Calculated properties

Compound, Case, Functional, Remark, Activation energy [eV], Reverse barrier from the adsorbed products [eV], "max(E_j − E_i) over all states i and later states j of the reaction path, including the desorbed state [eV]"
"H/Si(111) surface, H-covered everywhere but the reaction site", "reaction Br* + H* → HBr(g) (recombinative desorption) at two neighbouring top atoms (Ge-Br and Ge-H), periodic surface cell, 1.15 nm²", RPBE//r²SCAN+rVV10, r2SCAN+rVV10 missed its lab check on barriers, 2.15, -0.01, 2.16